Simulation summary

orthorhombic intermetallic ThMn7Pt24 (#38) was studied in DFT (r2SCAN) (remark: the magnetic order is undecided), where its highest magnetic moment on any atom equals 4.16 μ_B, its J_s equals 0.55 T, its Fermi-level spin polarization magnitude equals 1 % and its magnetic energy difference ΔE = E_other − E_FM (lowest-energy other order) equals -3 meV per magnetic atom.
Sr2CdF6 (I4/mmm) was studied in r2SCAN+rVV10, where its shear modulus of elasticity equals 30 GPa and its Young modulus equals 80 GPa.
Within r2SCAN+rVV10, tetragonal calcium zirconium antimonide (CaZrSb) (#129) is found to have an average volume per atom of 26.5 Å³ per atom.
monoclinic copper scandium titanium oxide (CuScTi11O24) (#11) was studied in r2SCAN+U, where its computed energy gap equals 0.40 eV.
Within r2SCAN+rVV10, triclinic cadmium aluminum lead arsenide (CdAl3PbAs5) (#1) is found to have a bulk modulus of 66 GPa.
monoclinic manganese cobalt nickel germanide (MnCoNiGe) (#11) was studied in DFT (r2SCAN), where its density ρ equals 8.44 g/cc, its E_compound − E_competing phases equals 49 meV per atom, its atomization energy per atom equals 4.38 eV atom⁻¹ and its DOS(E_F) equals 0.49 per eV per atom.
hexagonal intermetallic In2Bi (#194) was studied in r2SCAN+rVV10, where its shear modulus of elasticity equals 11 GPa and its Young modulus equals 30 GPa.
Within r2SCAN+rVV10, the (10-10) surface of GaAl3Te5 (R32) is found to have a surface energy per unit area of 0.30 J m⁻².
Within RPBE, the (10-10) surface of hexagonal chromium niobium sulfide (Cr3Nb9S16) (#174) is found to have a RPBE adsorption energy of C of 2.30 eV.
The (114) surface of tetragonal intermetallic Mg5RhPd5Pb (#119) was studied in DFT (r2SCAN), where its surface energy per unit area equals 1.22 J m⁻².
The (011) surface of orthorhombic cesium rubidium fluoride (CsRbF2) (#62) was studied in DFT (r2SCAN), where its surface energy per unit area equals 0.24 J m⁻².
monoclinic cesium thorium selenide (Cs2ThSe3) (#11) was studied in HSEsol, where its net magnetization equals 0.00 μB per atom.